Task: estimate the optB88-vdW//rev-vdW-DF2 result for the surface reaction Rh(C₂H₅)Cl₂_ads → Rh(C₂H₄)Cl₂_ads + H_ads on RhAl(110), Al/Rh termination (remark: this method puts whole depositions too far uphill).
Answer: reaction energy (each species adsorbed separately) -0.12 eV

Task: estimate the RPBE//rev-vdW-DF2 result for CHCHC(O)CHCCHC(ads) → CCHC(O)CHCCHC(ads) + H(ads) on the Ru(0001) surface (remark: not checked against measurements).
Answer: reaction energy (each species adsorbed separately) -0.33 eV

Task: estimate the rev-vdW-DF2 result for the reaction Ti(CH3NCH2)(N(CH3)2)3* → Ti(N(CH3)2)3* + CH3NCH2* on Si-terminated C49-TiSi2(021) (axes a < c < b) (remark: this method puts whole depositions too far uphill).
Answer: reaction energy (each species adsorbed separately) -0.17 eV

Task: estimate the ωB97M-V//r²SCAN+rVV10 result for the reaction O-H* + HfCl4 → O-HfCl3* + HCl at a full inhibitor layer of ethanol (bound by EtOH + OH* → C2H5O* + H2O; 4.1 per nm²), less one molecule per cell, on amorphous TiO₂ surface with an OH density of 4.1 nm⁻² (1.46 nm² of surface per supercell) (remark: not checked against measurements; one patch of a glass that a learned potential made).
Answer: reaction energy (from the separated reactants to the separated products) -0.72 eV